Simulation summary

Crystal & Case & Theory & Remark & Result \\
\hline
adsorbate-free Al (111) facet & surface Al atom (bonded to 7 Al, and to C of the adsorbate; 0.2 Å above the adsorbate-free surface's top heavy atom) beside the adsorbed product of the step OMe* → H2C=O* + H* (earlier: OMe is adsorbed alone), surface coverage 0.91 nm⁻² & PBEsol ΔSCF on r2SCAN+rVV10 geometries & its lab check passed, but had no case like this; the product may have lower forms & core-level Al 2p3/2 binding energy (from the Fermi level, calibrated to one measured line) 72.70 eV; core-level Al 2p3/2 binding-energy shift (relative to the substrate's own line) 0.06 eV \\
Al2O3 (amorphous, bare surface) & surface Al atom (bonded to 5 O; 2.4 Å below the adsorbate-free surface's top heavy atom; one of 2 alike) beside intact adsorbed pyridine, surface coverage 0.90 nm⁻² & HSE06 ΔSCF on r2SCAN+rVV10 geometries & one small patch, and a learned potential made the glass; its calibration, in a metal, may not carry over; a bond of the surface opens & core-level Al 2p3/2 binding energy (from the vacuum level of the adsorbate-free surface, calibrated to one measured line) 80.10 eV \\
AlN(0001) with 3/4 ML of F (1 ML = one per top-layer Al atom) & surface Al atom (bonded to 3 N and F; 1.8 Å below the adsorbate-free surface's top heavy atom) beside intact adsorbed TiCl4, surface coverage 1.00 nm⁻² & PBEsol ΔSCF on r2SCAN+rVV10 geometries & its lab check passed, but had no case like this; the slab has an unscreened polarization field; the slab's own field lowers the top's lines by roughly 0.55 eV against the substrate's; its calibration, in a metal, may not carry over; a bond of the surface opens & core-level Al 2p3/2 binding energy (from the vacuum level of the adsorbate-free surface, calibrated to one measured line) 80.70 eV \\